{"compound": "Cd2Be3S2Te3", "space_group": "R3m", "method": "DFT (r2SCAN)", "hole conductivity effective mass (directional harmonic mean) [m_0]": 0.403}